r2SCAN+SOC run on Mg₇P₃ (No. 186) finished: DOS within ~0.4 eV of EF = 0.294 states/eV per atom
OFR2 run on Pt2GeSn (Pmmn) finished: DOS within ~0.4 eV of EF = 0.402 states/eV per atom
r2SCAN run on AuAgMo₁₆ (No. 12), under uniaxial strain of -1.6% in the [100] direction finished: DOS within ~0.4 eV of EF = 0.816 states/eV per atom, strain energy Es = 2.059 meV atom⁻¹, uniaxial normal stress (compression negative) = -2.464 GPa
HLE17 run on Sn₂VTiS₈ (No. 164), (0001) in-plane biaxial strain of -1.2% finished: DOS within ~0.4 eV of EF = 0.236 states/eV per atom, spin polarisation near the Fermi level = 72.95 %, largest local spin magnetic moment μ_spin = 1.918 μ_B
PBEsol run on Ni3P-type Ta₃Ge, (001) in-plane biaxial strain of +3% finished: DOS within ~0.4 eV of EF = 0.681 states/eV per atom, strain energy Es = 34.33 meV atom⁻¹, average in-plane normal stress (+ tensile, − compressive) = 10.56 GPa
PBEsol run on IrS₂ (No. 205) finished: DOS within ~0.4 eV of EF = 0.669 states/eV per atom, Voigt–Reuss–Hill shear modulus = 96.00 GPa, Young's modulus (Voigt–Reuss–Hill average) = 246.2 GPa, single-crystal elastic constant C11 = 326.2 GPa, single-crystal elastic constant C12 = 119.5 GPa, single-crystal elastic constant C44 = 91.39 GPa
PBEsol run on Si₄CSn₂Ge (No. 1) finished: DOS within ~0.4 eV of EF = 0.292 states/eV per atom, energy relative to the Cm ordering with 100% unlike pairs = -103.7 meV atom⁻¹
LDA run on CuCoO₄ (No. 109), 12 GPa finished: DOS within ~0.4 eV of EF = 0.758 states/eV per atom, spin polarisation near the Fermi level = -5.22 %, largest local spin magnetic moment μ_spin = 0.786 μ_B
PBEsol+SOC run on FeLaO₃ (No. 167), moments alternating up-down-up-down finished: DOS within ~0.4 eV of EF = 0.911 states/eV per atom, largest magnitude of the atomic orbital moment μL = 0.106 μ_B, energy referenced to the calculation started from parallel spins = 372.6 meV per Fe atom
r2SCAN+rVV10 run on Sn2Re2Se5Te3 (P3m1) finished: DOS within ~0.4 eV of EF = 0.531 states/eV per atom
PBEsol run on CoMoV₃Ti₃ (No. 148) finished: DOS within ~0.4 eV of EF = 1.207 states/eV per atom
PBEsol run on Ge₂Sn₉C₅ (No. 160) finished: DOS within ~0.4 eV of EF = 0.370 states/eV per atom
r2SCAN+SOC run on ordered Ti₂IrSi₁.₅Ge₀.₅ (No. 8) finished: DOS within ~0.4 eV of EF = 0.495 states/eV per atom
vdW-DF run on Ru₂ScZr₂Mg (No. 139) finished: DOS within ~0.4 eV of EF = 0.660 states/eV per atom
r2SCAN run on Mo2CrRuN4 (P-3m1), P-3m1 order with 9% unlike pairs finished: DOS within ~0.4 eV of EF = 0.676 states/eV per atom, energy relative to the P3̄m1 ordering with 18% unlike pairs = 100.2 meV atom⁻¹
MS-PBEl run on CrTiB₄ (No. 191), at the lattice parameters of MnCrB₄ finished: DOS within ~0.4 eV of EF = 0.391 states/eV per atom
rVV10 run on MoW₂NbS₈ (No. 156), under uniaxial strain of +2.4% in the [11̄00] direction finished: DOS within ~0.4 eV of EF = 0.209 states/eV per atom, strain energy Es = 5.999 meV atom⁻¹, uniaxial normal stress (compression negative) = 4.227 GPa
r2SCAN+SOC run on Zn₂AgMgSe₄ (No. 40) finished: DOS within ~0.4 eV of EF = 0.385 states/eV per atom
SOGGA run on GaNiSe₂ (No. 31) finished: DOS within ~0.4 eV of EF = 0.624 states/eV per atom
PBEsol run on MnFeCo3Ni3 (Cccm), -2% biaxial strain in the (001) plane finished: DOS within ~0.4 eV of EF = 1.243 states/eV per atom, spin polarisation near the Fermi level = -2.32 %, largest local spin magnetic moment μ_spin = 2.598 μ_B, strain energy Es = 7.142 meV atom⁻¹, average in-plane normal stress (+ tensile, − compressive) = -5.952 GPa
r2SCAN run on Ta₃Ti₂Si₄ (No. 14), at the lattice parameters of Hf₂Ta₃Si₄ finished: DOS within ~0.4 eV of EF = 0.425 states/eV per atom
OFR2 run on Ga₂NbZr₃C₂ (No. 164) finished: DOS within ~0.4 eV of EF = 0.366 states/eV per atom
rev-vdW-DF2 run on Ga₅AlN₅As (No. 156), 6 GPa finished: DOS within ~0.4 eV of EF = 0.147 states/eV per atom
r2SCAN+D3(BJ)-ATM run on Pt₂Ta₃ZrGe₄ (No. 1), ordered P1 structure with 50% unlike-atom pairs finished: DOS within ~0.4 eV of EF = 0.407 states/eV per atom
PBEsol run on Ni₁₂Pd₃Mn (No. 123) finished: DOS within ~0.4 eV of EF = 1.432 states/eV per atom, spin polarisation near the Fermi level = -44.27 %, largest local spin magnetic moment μ_spin = 3.128 μ_B
OFR2 run on Zn₁₀Au₃AgMg₂ (No. 8) finished: DOS within ~0.4 eV of EF = 0.275 states/eV per atom
PBEsol run on Ga2Al6N4Sb3As (Cm), +4.5% uniaxial strain along [010], other dimensions held finished: DOS within ~0.4 eV of EF = 0.207 states/eV per atom, uniaxial normal stress (compression negative) = 4.357 GPa
LDA run on Mg4Ta4FeRu3Ni4 (P-43m) finished: DOS within ~0.4 eV of EF = 0.681 states/eV per atom
PBEsol run on Bi₈AuPt₃ (No. 148), at the lattice parameters of Pt₃AuSb₈ finished: DOS within ~0.4 eV of EF = 0.322 states/eV per atom
SCAN+rVV10 run on Nb₁₀Ge₇ (No. 162) finished: DOS within ~0.4 eV of EF = 0.488 states/eV per atom
PBEsol run on Ni₅CoFe₄Mn₂ (No. 25), under uniaxial strain of +0.5% in the [010] direction finished: DOS within ~0.4 eV of EF = 1.154 states/eV per atom, spin polarisation near the Fermi level = 11.12 %, largest local spin magnetic moment μ_spin = 2.530 μ_B, strain energy Es = 0.214 meV atom⁻¹, uniaxial normal stress (compression negative) = 1.147 GPa
GAM run on ordered TiIrSi₀.₅Ge₀.₅ (No. 11), 8 GPa finished: DOS within ~0.4 eV of EF = 0.669 states/eV per atom